Computed values

At the DFT (PBEsol) level, HgZn$_3$S$_3$Te (Cm, no. 8) (+0.75% uniaxial strain along [001]) shows a cell length a of 14.92 Å, a b lattice parameter of 3.946 Å, a c-axis lattice parameter of 6.942 Å, a calculated density of 5.679 g/cc, a mean distance to the closest neighbouring atom of 2.406 Å and a shortest S nearest-neighbour distance of 2.350 Å.

According to DFT (PBEsol), Ge$_2$SiN$_4$ (Cc, no. 9) (+1.2% biaxial strain in the (001) plane) has a cell length a of 6.809 Å, a b lattice parameter of 9.562 Å, a c-axis lattice parameter of 5.781 Å, a calculated density of 5.000 g/cc, a mean distance to the closest neighbouring atom of 1.788 Å and a shortest Ge nearest-neighbour distance of 1.825 Å.

At the DFT (PBEsol) level, GeSi$_5$ (P2/m, no. 10) (at 3 GPa) shows a cell length a of 6.627 Å, a b lattice parameter of 3.831 Å, a c-axis lattice parameter of 9.370 Å, a calculated density of 2.974 g/cc, a mean distance to the closest neighbouring atom of 2.333 Å and a shortest Ge nearest-neighbour distance of 2.360 Å.

Experiment gives unstrained Mo2N (cubic, Fm-3m) a density of 9.46 g/cm³ (298 K). At the DFT (PBE) level, Mo$_2$N (R-3m, no. 166) (-2.25% biaxial strain in the (0001) plane) shows a cell length a of 2.835 Å, a c-axis lattice parameter of 15.24 Å, a calculated density of 9.670 g/cc, a mean distance to the closest neighbouring atom of 2.140 Å, a shortest N nearest-neighbour distance of 2.140 Å and a maximum first-shell bond length around nitrogen of 2.140 Å.

At the PBE+D3(BJ) level, ordered MoSe$_{1.5}$Te$_{0.5}$ (Pmn2$_1$, no. 31) shows a cell length a of 3.331 Å, a b lattice parameter of 13.10 Å, a c-axis lattice parameter of 5.757 Å, a calculated density of 7.357 g/cc and a mean distance to the closest neighbouring atom of 2.560 Å.

According to DFT (PBE), ordered Cd$_{0.5}$Zn$_{0.5}$O (P-4m2, no. 115) has a cell length a of 3.417 Å, a c-axis lattice parameter of 4.960 Å, a calculated density of 6.013 g/cc, a mean distance to the closest neighbouring atom of 2.066 Å, a shortest Cd nearest-neighbour distance of 2.217 Å and a maximum first-shell bond length around cadmium of 2.217 Å.

At the DFT (PBEsol) level, FeCoNi$_2$ (R3m, no. 160) (at 1.5 GPa) shows a cell length a of 3.928 Å, a c-axis lattice parameter of 19.20 Å, a calculated density of 9.016 g/cc, a mean distance to the closest neighbouring atom of 2.357 Å, a shortest Co nearest-neighbour distance of 2.300 Å and a maximum first-shell bond length around cobalt of 2.797 Å.

At the DFT (PBE) level, LaLuAl$_2$O$_6$ (P-3m1, no. 164) shows a cell length a of 3.574 Å, a c-axis lattice parameter of 11.46 Å, a calculated density of 6.074 g/cc and a mean distance to the closest neighbouring atom of 1.956 Å.

At the DFT (PBE) level, Ag2Ni3Sn2 (C2/m) (+1.5% uniaxial strain along [010]) shows a cell length a of 11.89 Å, a b lattice parameter of 4.117 Å, a c-axis lattice parameter of 5.393 Å, a calculated density of 8.426 g/cc, a mean distance to the closest neighbouring atom of 2.592 Å and a shortest Ag nearest-neighbour distance of 2.651 Å.

At the DFT (PBEsol) level, a 2D form of TiSe$_2$ shows a cell length a of 3.460 Å, a mean distance to the closest neighbouring atom of 2.535 Å and a thickness excluding van der Waals radii of 3.119 Å.

According to PBE+D3(BJ), NbW$_3$Se$_8$ (Imm2, no. 44) (-2% biaxial strain in the (010) plane) has a cell length a of 3.251 Å, a b lattice parameter of 25.51 Å, a c-axis lattice parameter of 5.631 Å, a calculated density of 9.077 g/cc, a mean distance to the closest neighbouring atom of 2.532 Å and a shortest Se nearest-neighbour distance of 2.524 Å.

According to DFT (PBEsol), Li2SbNbO6 (R-3) (-2% uniaxial strain along [11-20]) has a cell length a of 5.131 Å, a c-axis lattice parameter of 13.83 Å, a calculated density of 5.187 g/cc, a mean distance to the closest neighbouring atom of 1.950 Å, a shortest Nb nearest-neighbour distance of 1.968 Å and a maximum first-shell bond length around niobium of 1.980 Å.

According to DFT (PBEsol), NbSiC$_2$ (P6$_3$mc, no. 186) has a cell length a of 3.202 Å, a c-axis lattice parameter of 10.97 Å, a calculated density of 4.944 g/cc and a mean distance to the closest neighbouring atom of 1.954 Å.

According to DFT (PBEsol), FePdNiPt (P4/mmm) (-1.2% biaxial strain in the (001) plane) has a cell length a of 3.730 Å, a c-axis lattice parameter of 7.436 Å, a calculated density of 13.36 g/cc, a mean distance to the closest neighbouring atom of 2.567 Å, a shortest Ni nearest-neighbour distance of 2.542 Å and a maximum first-shell bond length around nickel of 2.637 Å.

At the DFT (PBEsol) level, WTiSi$_2$ (Imm2, no. 44) (+0.5% uniaxial strain along [001]) shows a cell length a of 3.083 Å, a b lattice parameter of 7.829 Å, a c-axis lattice parameter of 4.793 Å, a calculated density of 8.265 g/cc, a mean distance to the closest neighbouring atom of 2.563 Å and a shortest W nearest-neighbour distance of 2.560 Å.

At the PBE+D3(BJ) level, SnCuO$_2$ (P4mm, no. 99) (at 4 GPa) shows a cell length a of 3.879 Å, a c-axis lattice parameter of 3.570 Å, a calculated density of 6.622 g/cc, a mean distance to the closest neighbouring atom of 2.037 Å and a mean Cu-site bond distance (CN = 4) of 1.965 Å.

At the DFT (PBEsol) level, Sc$_2$AlInN$_4$ (Cm, no. 8) shows a cell length a of 10.39 Å, a b lattice parameter of 3.131 Å, a c-axis lattice parameter of 5.396 Å, a calculated density of 5.518 g/cc, a mean distance to the closest neighbouring atom of 2.153 Å and a β angle of the conventional unit cell of 99.47 °.

As measured, MgF2 (P42/mnm) has a density of 3.18 g/cm³ (Irtran-1). At the DFT (PBEsol) level, MgF2 (Pa-3) shows a cell length a of 4.940 Å, a calculated density of 3.432 g/cc, a mean distance to the closest neighbouring atom of 2.018 Å and a minimum nearest-neighbour distance for Mg of 2.018 Å.

According to rev-vdW-DF2, Pb$_3$SeO$_6$ (Cmcm, no. 63) has a cell length a of 10.60 Å, a b lattice parameter of 12.28 Å, a c-axis lattice parameter of 5.954 Å, a calculated density of 6.830 g/cc and a mean distance to the closest neighbouring atom of 1.989 Å.

At the DFT (PBE) level, Hf2ZrNb2N5 (R-3m) (+2% biaxial strain in the (0001) plane) shows a cell length a of 3.238 Å, a c-axis lattice parameter of 38.32 Å, a calculated density of 10.08 g/cc, a mean distance to the closest neighbouring atom of 2.251 Å, a shortest N nearest-neighbour distance of 2.224 Å and a maximum first-shell bond length around nitrogen of 2.326 Å.

According to DFT (PBEsol), Ta$_5$MoC$_6$ (C2/m, no. 12) (at 20 GPa) has a cell length a of 15.98 Å, a b lattice parameter of 3.078 Å, a c-axis lattice parameter of 5.325 Å, a calculated density of 14.42 g/cc, a mean distance to the closest neighbouring atom of 2.169 Å and a shortest Mo nearest-neighbour distance of 2.169 Å.

According to DFT (PBEsol), HfWO$_4$ (P4/mmm, no. 123) has a cell length a of 3.540 Å, a c-axis lattice parameter of 4.867 Å, a calculated density of 11.61 g/cc, a mean distance to the closest neighbouring atom of 2.131 Å, a shortest Hf nearest-neighbour distance of 2.175 Å and a maximum first-shell bond length around hafnium of 2.175 Å.

According to DFT (PBEsol), Nb$_2$ZrMoO$_8$ (Pmm2, no. 25) (+3% uniaxial strain along [010]) has a cell length a of 3.626 Å, a b lattice parameter of 3.456 Å, a c-axis lattice parameter of 9.940 Å, a calculated density of 6.677 g/cc, a mean distance to the closest neighbouring atom of 2.082 Å and a shortest O nearest-neighbour distance of 2.036 Å.

According to PBE+D3(BJ), BeBrCl (Pbam, no. 55) (-2% uniaxial strain along [001]) has a cell length a of 5.395 Å, a b lattice parameter of 10.31 Å, a c-axis lattice parameter of 5.230 Å, a calculated density of 2.839 g/cc, a mean distance to the closest neighbouring atom of 2.075 Å and a shortest Br nearest-neighbour distance of 2.182 Å.